First-principles data

We ran a fit to the RPA's screening (on r2SCAN's bands) on CdZnSe2 [P-4m2] and found that its inverse screening radius is 1.20 Å⁻¹.
We ran a fit to the RPA's screening (on r2SCAN's bands) on Ca3Ga2P4 [C2/c] and found that its inverse screening radius is 1.23 Å⁻¹.
When ZnSbO3 [R3, #146] is calculated with a fit to the RPA's screening (on r2SCAN's bands), the inverse screening radius is 1.42 Å⁻¹.
We ran a fit to the RPA's screening (on r2SCAN's bands) on huntite-type yttrium gallium borate [R32, #155] and found that its inverse screening radius is 1.48 Å⁻¹.